N2H4* dissociation to 2 NH2* on Ir(111) pre-covered with 7.8 F atoms/nm², slab area 1.03 × 10⁻¹⁴ cm² per cell / harmonic transition-state theory on optB88-vdW//rev-vdW-DF2 (remark: the same calculation in rev-vdW-DF2 missed its lab check on clean surfaces' barriers) / log₁₀ of the forward rate constant kf (s⁻¹) at 200 °C 7.2 / log₁₀ of the forward rate constant kf (s⁻¹) at 300 °C 8.4 / log₁₀ of the forward rate constant kf (s⁻¹) at 400 °C 9.3 / log10 of the reverse rate coefficient in s⁻¹ per surface site at 300 °C, for unit coverages of the reacting species 7.3
surface reaction Rh(CH3)(CO)2_ads → Rh(CO)2_ads + CH3_ads over Rh(100) / harmonic transition-state theory on optB88-vdW//rev-vdW-DF2 (remark: the same calculation in rev-vdW-DF2 missed its lab check on barriers) / log₁₀ of the forward rate constant kf (s⁻¹) at 200 °C 12.5 / log₁₀ of the forward rate constant kf (s⁻¹) at 300 °C 12.5 / log₁₀ of the forward rate constant kf (s⁻¹) at 400 °C 12.5 / log10 of the reverse rate coefficient in s⁻¹ per surface site at 300 °C, for unit coverages of the reacting species 10.6
Si2H6* dissociation to 2 SiH3* on NiSi(111) (mixed Ni/Si termination) with a CO coverage of 8.6 nm⁻², slab area 1.16 × 10⁻¹⁴ cm² per cell / harmonic transition-state theory on RPBE//rev-vdW-DF2 (remark: the surface itself rearranges; the saddle has no imaginary mode on a rigid slab; the layer rearranges into a higher form than its reference, and a lower one may exist; DFT didn't follow the whole path; the reactant is unbound in this method, so this means little) / log₁₀ of the forward rate constant kf (s⁻¹) at 200 °C -22.7 / log₁₀ of the forward rate constant kf (s⁻¹) at 300 °C -17.0 / log₁₀ of the forward rate constant kf (s⁻¹) at 400 °C -13.1
elementary step H2* → 2H* on Ru(10-15) with a H precoverage of 14.8 × 10¹⁴ atoms/cm², slab area 1.35 × 10⁻¹⁴ cm² per cell / harmonic transition-state theory on r²SCAN+rVV10//rev-vdW-DF2 (remark: the same calculation in rev-vdW-DF2 missed its lab check on clean surfaces' barriers; an adsorbed state may be short-lived; it may split as it lands; the layer has a lower arrangement that the search missed) / log₁₀ of the forward rate constant kf (s⁻¹) at 200 °C 12.9 / log₁₀ of the forward rate constant kf (s⁻¹) at 300 °C 12.9 / log₁₀ of the forward rate constant kf (s⁻¹) at 400 °C 13.0
reaction TiF4* + Si* → TiF3* + SiF* on Si/Ti-terminated C54-TiSi2(131) (axes a < b < c) / harmonic transition-state theory on optB88-vdW//rev-vdW-DF2 (remark: the same calculation in rev-vdW-DF2 missed its lab check on barriers) / log10(kf/s⁻¹) at 200 °C, per site at unit coverages 2.8 / log10(kf/s⁻¹) at 300 °C, per site at unit coverages 4.5 / log10(kf/s⁻¹) at 400 °C, per site at unit coverages 5.8 / log10 of the reverse rate coefficient in s⁻¹ per surface site at 300 °C, for unit coverages of the reacting species 4.9
the reaction cyclo[CCHCHCHCHCHCHCH]* → CHCHCHCHCHCCHCH* on Al/Cu-terminated η2-CuAl(001) (axes b < c < a) / harmonic transition-state theory on r²SCAN+rVV10//rev-vdW-DF2 (remark: the same calculation in rev-vdW-DF2 missed its lab check on barriers) / log₁₀ of the forward rate constant kf (s⁻¹) at 200 °C 0.4 / log₁₀ of the forward rate constant kf (s⁻¹) at 300 °C 2.6 / log₁₀ of the forward rate constant kf (s⁻¹) at 400 °C 4.1 / base-10 logarithm of the reverse reaction rate constant in s⁻¹ at 300 °C 3.7
the reaction Al(CH3CH(CH2)CH3)2(EtCp)* → Al(CH3CH(CH2)CH3)2* + (EtCp)* on Al-terminated RuAl(100) / harmonic transition-state theory on optB88-vdW//rev-vdW-DF2 (remark: the same calculation in rev-vdW-DF2 missed its lab check on barriers; an adsorbate's ring lies on the surface, and has nearly left its metal; no saddle, and the path may rise further) / log₁₀ of the forward rate constant kf (s⁻¹) at 200 °C 11.6 / log₁₀ of the forward rate constant kf (s⁻¹) at 300 °C 11.7 / log₁₀ of the forward rate constant kf (s⁻¹) at 400 °C 11.7
bond-breaking step CH3OH* → CH2OH* + hydrogen adatom on molybdenum (321) with a preadsorbed N(CH3)2 density of 3.6 nm⁻², slab area 1.11 × 10⁻¹⁴ cm² per cell / harmonic transition-state theory on RPBE//rev-vdW-DF2 (remark: the reactant is unbound in this method, so this means little) / log₁₀ of the forward rate constant kf (s⁻¹) at 200 °C 3.8 / log₁₀ of the forward rate constant kf (s⁻¹) at 300 °C 5.3 / log₁₀ of the forward rate constant kf (s⁻¹) at 400 °C 6.4
SiH3Cl* → SiH3* + Cl* over Si-terminated CoSi2(111) in the presence of 0.7 iPr-DAD per nm², 1.49 nm² cell, iPr-dad: 1,4-diisopropyl-1,4-diazabutadiene / harmonic transition-state theory on rev-vdW-DF2 (remark: this method missed its lab check on clean surfaces' barriers) / log₁₀ of the forward rate constant kf (s⁻¹) at 200 °C 3.3 / log₁₀ of the forward rate constant kf (s⁻¹) at 300 °C 4.7 / log₁₀ of the forward rate constant kf (s⁻¹) at 400 °C 5.7 / log10 of the reverse rate coefficient in s⁻¹ per surface site at 300 °C, for unit coverages of the reacting species -2.0 / log₁₀ of the reaction probability per gas-surface collision at 300 °C, without blocking by the layer -7.2
the reaction Al(N(CH3)2)2* + NiCl2* → Al(N(CH3)2)2Cl* + NiCl* on Al-terminated NiAl(100) / harmonic transition-state theory on r²SCAN+rVV10//rev-vdW-DF2 (remark: the same calculation in rev-vdW-DF2 missed its lab check on barriers; the saddle is only one stage's, and another may be higher; DFT didn't follow the whole path) / log10(kf/s⁻¹) at 200 °C, per site at unit coverages 6.6 / log10(kf/s⁻¹) at 300 °C, per site at unit coverages 7.9 / log10(kf/s⁻¹) at 400 °C, per site at unit coverages 8.8 / log10 of the reverse rate coefficient in s⁻¹ per surface site at 300 °C, for unit coverages of the reacting species 6.1
reaction Pt(CH2)(CH3)(cod)* → Pt(CH3)(cod)* + CH2* on Pt(111), cod: 1,5-cyclooctadiene / harmonic transition-state theory on r²SCAN+rVV10//rev-vdW-DF2 (remark: the same calculation in rev-vdW-DF2 missed its lab check on barriers; an adsorbate's ring lies on the surface, and has nearly left its metal) / log₁₀ of the forward rate constant kf (s⁻¹) at 200 °C 8.0 / log₁₀ of the forward rate constant kf (s⁻¹) at 300 °C 9.0 / log₁₀ of the forward rate constant kf (s⁻¹) at 400 °C 9.7
the reaction CH3CHCH* → CH3CCH* + H* on Al-terminated Ni2Al3(10-11) / harmonic transition-state theory on r²SCAN+rVV10//rev-vdW-DF2 (remark: the same calculation in rev-vdW-DF2 missed its lab check on barriers) / log₁₀ of the forward rate constant kf (s⁻¹) at 200 °C 8.9 / log₁₀ of the forward rate constant kf (s⁻¹) at 300 °C 9.7 / log₁₀ of the forward rate constant kf (s⁻¹) at 400 °C 10.2 / log10 of the reverse rate coefficient in s⁻¹ per surface site at 300 °C, for unit coverages of the reacting species 5.6